| Compound | Space group | System | Theory | Remark | Distance from Te to Si (the 4 nearest Si) [Å] |
|---|---|---|---|---|---|
| diamond cubic Si | Fd-3m | Te on Si's site, neutral | HSE06 | rough, as its electronic state depends on the k-points | 2.65 |